Calculated properties

We ran r2SCAN+rVV10 with HSE06 band edges on TiN(100) on NaF(100) (remark: this method failed a lab check: a barrier's change between two metals on one substrate) and found that its barrier height Φ_Bn is 2.19 eV and its barrier height Φ_Bp is 6.64 eV.
When Pm-3m TmIn3(100) on F-43m LiAlGe(110) is calculated with r2SCAN+rVV10 with HSE06 band edges (remark: this method failed a lab check: a barrier's change between two metals on one substrate; 4f levels left out), the barrier height Φ_Bn is 0.125 eV and the barrier height Φ_Bp is 0.200 eV.
We ran r2SCAN+rVV10 with HSE06 band edges on δ-NbN(100) on LiI(100) (remark: this method failed a lab check: a barrier's change between two metals on one substrate) and found that its barrier height Φ_Bn is 2.02 eV and its barrier height Φ_Bp is 2.94 eV.
When V(110) on Ca2Nb2O7(110) is calculated with r2SCAN+rVV10 with HSE06 band edges (remark: this method failed a lab check: a barrier's change between two metals on one substrate), the barrier height Φ_Bn is 0.205 eV and the barrier height Φ_Bp is 2.72 eV.
We ran r2SCAN with HSE06 band edges on ScGe deposited on Ge(111) and found that its barrier height Φ_Bn is 0.543 eV and its barrier height Φ_Bp is 0.110 eV.
In experiments on Al on HfO2, the Schottky barrier for electrons is 2.3 eV (film, Al/HfO2/SiO2/Si stack, internal photoemission). When Al(111) on ferroelectric orthorhombic HfO2(210) is calculated with r2SCAN+rVV10 with HSE06 band edges (remark: this method failed a lab check: a barrier's change between two metals on one substrate), the barrier height Φ_Bn is 1.75 eV and the barrier height Φ_Bp is 4.29 eV.
We ran r2SCAN+rVV10 with HSE06 band edges on Mo5Si3(110) on cubic GeTe(110) (remark: this method failed a lab check: a barrier's change between two metals on one substrate) and found that its barrier height Φ_Bn is 0.168 eV and its barrier height Φ_Bp is 0.114 eV.
When LuPd(110) on SiO2(110) (I-42d) is calculated with r2SCAN+rVV10 with HSE06 band edges (remark: this method failed a lab check: a barrier's change between two metals on one substrate), the barrier height Φ_Bn is 2.79 eV and the barrier height Φ_Bp is 5.04 eV.